Computed values

With DFT-r2SCAN, we obtain for RhH2 (Fm-3m) a ΔH<sub>f</sub> of 0.00 eV per atom. Calculations on Cd<sub>2</sub>Ba<sub>2</sub>I (P-6m2) with DFT-r2SCAN yield a ΔH<sub>f</sub> of -0.90 eV per atom. With DFT-r2SCAN, we obtain for NiY<sub>2</sub>Si<sub>2</sub> (Amm2) a ΔH<sub>f</sub> of -0.83 eV per atom. Calculations on B1 calcium monoselenide with vdW-DF-cx yield a ΔH<sub>f</sub> of -2.10 eV per atom. In experiments on CaSe (Fm-3m), the formation enthalpy is -368.4 kJ/mol. With r2SCAN+U, we obtain for MnLiCl<sub>3</sub> (P6<sub>3</sub>22) a ΔH<sub>f</sub> of -1.78 eV per atom. With r2SCAN+rVV10, we obtain for V<sub>2</sub>HPO<sub>4</sub> (I4<sub>1</sub>/amd) a ΔH<sub>f</sub> of -2.02 eV per atom. Calculations on FeMnSr<sub>2</sub>O<sub>6</sub> (Fm-3m) with r2SCAN+U yield a ΔH<sub>f</sub> of -2.37 eV per atom. Calculations on MgAl3 (Pm-3m) (no spin) with DFT-r2SCAN yield a ΔH<sub>f</sub> of 0.01 eV per atom. Calculations on SrBi2O4 (P4/mmm) with r2SCAN+rVV10 yield a ΔH<sub>f</sub> of -1.79 eV per atom. With DFT-r2SCAN, we obtain for La<sub>2</sub>O<sub>4</sub> (C2/m) a ΔH<sub>f</sub> of -3.14 eV per atom. With DFT-r2SCAN, we obtain for YLiSb (P6<sub>3</sub>/mmc) a ΔH<sub>f</sub> of -0.96 eV per atom. Calculations on GaMnTi (P6<sub>3</sub>/mmc) with DFT-PBE yield a ΔH<sub>f</sub> of -0.30 eV per atom.